First-principles data

| formula | theory | remark | log10(k_des/s⁻¹) at 200 °C | log10(k_des/s⁻¹) at 300 °C | log10(k_des/s⁻¹) at 400 °C |
|---|---|---|---|---|---|
| SiO on the (0001) surface of ruthenium | detailed balance with unit sticking on optB88-vdW//rev-vdW-DF2 | the same calculation in rev-vdW-DF2 missed its lab check on binding energies | -11.5 | -6.6 | -3.3 |